Simulation summary

Ru2Pt3(10-11) in R-3m, t_film = 9.4 Å
functional: DFT-r2SCAN
mean distance to the nearest neighbour: 2.628 Å
distance between the film's outermost nuclei: 8.366 Å
shortest distance between two atoms: 2.527 Å

V2CuGa(0 1 0) in P2_1/m, t_film = 9.4 Å
functional: DFT-r2SCAN
mean distance to the nearest neighbour: 2.481 Å
distance between the film's outermost nuclei: 7.949 Å
shortest distance between two atoms: 2.425 Å